Computed values

* GeZr₂ [I4/mcm]: r2SCAN room-temperature resistivity 21 uOhm cm
* Tm₂Zn₁₇ [R3̄m]: r2SCAN room-temperature resistivity 17 uOhm cm
* Cu₄Ge₂Sn₂Tb₃ [Immm]: r2SCAN room-temperature resistivity 21 uOhm cm
* Li4ZnGa [Cmcm]: r2SCAN room-temperature resistivity 22 uOhm cm
* rock-salt CTa [Fm3̄m]: r2SCAN room-temperature resistivity 19 uOhm cm [lab value: resistivity = 30 μΩ cm (fcc, pyrolytic deposit)]
* Ca2Au7Al3 [P2/m]: r2SCAN room-temperature resistivity 32 uOhm cm
* Bi₃La₄Te [I4/mmm]: r2SCAN room-temperature resistivity 30 uOhm cm
* Cu₄P₃Sr [P4/mmm]: r2SCAN room-temperature resistivity 20 uOhm cm
* CHgY₃ [Imma]: PBEsol room-temperature resistivity 128 uOhm cm
* N₃ScZr₂ [Immm]: PBEsol room-temperature resistivity 11 uOhm cm
* C₂Hf₃N [Immm]: r2SCAN room-temperature resistivity 11 uOhm cm
* Pd₃Se₂ [R32]: PBEsol room-temperature resistivity 23 uOhm cm